First-principles data

We ran MACE-MPA-0 (machine-learned potential) on Hf$_2$SnN MAX phase in P6$_3$/mmc, hexagonal and found that its average volume per atom is 16.8 A^3/atom. When hexagonal MoN$_2$ in P6$_3$/mmc, hexagonal (+2.4% uniaxial strain along [1-100], other dimensions held) is calculated with LDA, the E$_{strain}$ is 9.150 meV/atom and the uniaxial tensile stress (negative in compression) is 12.85 GPa. We ran r²SCAN on rhombohedral ordered Zn$_{0.25}$Hg$_{0.75}$Se$_{0.25}$Te$_{0.75}$ in R3m, rhombohedral and found that its ρ is 7.271 g cm⁻³, its average nearest-neighbor distance is 2.709 Å, its a-axis length is 4.499 Å, its c is 44.12 Å and its avg. NN distance at the Zn site (4 neighbors) is 2.696 Å. We ran LDA on tetragonal MgZn$_2$S$_2$Se in I$\bar{4}$m2, tetragonal and found that its lowest q = 0 optical phonon frequency ν$_{opt}$ (minus sign if imaginary) is 62.14 cm⁻¹.